Formula	Space group	Case	Functional	Result
C2Br4	P21/c	at 2 GPa	HSE06+D3	calculated band-gap energy 4.42 eV
GaBr₂I	C2/m, no. 12	in the ScBr₂I lattice	rev-vdW-DF2	calculated direct band gap 1.720 eV